First-principles data

hexagonal Al3NiTi2 (No. 194), (10-11)-oriented surface by DFT (r2SCAN) → surface energy 1.99 J/m²
orthorhombic Zn3CuRh2 (No. 65), (100)-oriented surface by r²SCAN+rVV10 → surface energy 2.07 J/m²
Hf2N (P-3m1), (01-13) surface by DFT (r2SCAN) → surface energy 2.38 J/m²
orthorhombic ordered Mg0.8Zn0.2Se (No. 36), (100)-oriented surface by r²SCAN+rVV10 → surface energy 0.57 J/m²
tetragonal Pt2ThGe2 (No. 129), (100)-oriented surface by DFT (r2SCAN) → surface energy 1.28 J/m²
hexagonal InY2Se (No. 194), (10-11)-oriented surface by r²SCAN+rVV10 → surface energy 0.94 J/m²
monoclinic FeNaK2O3 (No. 12), (11-2)-oriented surface by DFT (r2SCAN) → surface energy 0.61 J/m²
monoclinic NiMgGe2O6 (No. 15), (130)-oriented surface by r²SCAN+U → surface energy 1.11 J/m²
LiBi3Si2O9 (P21/c), (10-2) surface by DFT (r2SCAN) → surface energy 0.50 J/m²
orthorhombic ZnGeN2 (Pna21), (100) surface by r²SCAN+rVV10 → surface energy 2.06 J/m²
orthorhombic AlNbHf2 (No. 63), (110)-oriented surface by DFT (r2SCAN) → surface energy 1.97 J/m²
cubic Tc2TiPa (No. 225), (331)-oriented surface by DFT (r2SCAN) → surface energy 1.78 J/m²
hexagonal Al3ReTh2 (No. 194), (11-20)-oriented surface by r²SCAN+rVV10 → surface energy 1.73 J/m²
monoclinic Mo5Nb5Si6 (No. 8), (111)-oriented surface by DFT (r2SCAN) → surface energy 2.53 J/m²
monoclinic Al2Te3 (No. 9), (111)-oriented surface by DFT (r2SCAN) (remark: may be polar) → surface energy 0.40 J/m²
Y2MgNi2 (P4/mbm), (110) surface, no spin by DFT (r2SCAN) → surface energy 1.25 J/m²